Calculated properties

- gaseous Mg(iPr)Cl, name: chloro(isopropyl)magnesium: binary-encounter-Bethe (BEB) theory on Hartree-Fock orbitals with an ωB97M-V threshold (remark: this method missed its lab check) maximum total electron-impact ionization cross section 14.3 Å²
- gaseous TeO2(OH)2, name: dihydroxodioxotellurium: binary-encounter-Bethe (BEB) theory on Hartree-Fock orbitals with an ωB97M-V threshold (remark: this method missed its lab check) maximum total electron-impact ionization cross section 9.05 Å²
- gaseous IBr, name: iodine monobromide: binary-encounter-Bethe (BEB) theory on Hartree-Fock orbitals with an ωB97M-V threshold (remark: this method missed its lab check) maximum total electron-impact ionization cross section 9.35 Å²
- gaseous BMe(AsH3), name: (arsine)(methyl)boron: binary-encounter-Bethe (BEB) theory on Hartree-Fock orbitals with an ωB97M-V threshold (remark: this method missed its lab check; a ground state's spin is unsure) maximum total electron-impact ionization cross section 10.9 Å²
- gaseous HfCl3(OEt), name: trichloro(ethoxo)hafnium: binary-encounter-Bethe (BEB) theory on G0W0 levels//ωB97X-D3(BJ) (remark: not checked against measurements) maximum total electron-impact ionization cross section 21.3 Å², electron energy E_max at peak ionization cross section 73 eV
- gaseous CH3CF=CH2, name: 2-fluoropropene: binary-encounter-Bethe (BEB) theory on G0W0 levels//ωB97X-D3(BJ) (remark: this method missed its lab check) maximum total electron-impact ionization cross section 8.55 Å²
- gaseous Cu(MeCp)2, name: bis(methylcyclopentadienyl)copper: binary-encounter-Bethe (BEB) theory on G0W0 levels//ωB97X-D3(BJ) (remark: not checked against measurements) maximum total electron-impact ionization cross section 33.6 Å², electron energy E_max at peak ionization cross section 78 eV
- gaseous BMe2(OH2), name: aquadimethylboron: binary-encounter-Bethe (BEB) theory on Hartree-Fock orbitals with an ωB97M-V threshold (remark: this method missed its lab check) maximum total electron-impact ionization cross section 11.1 Å²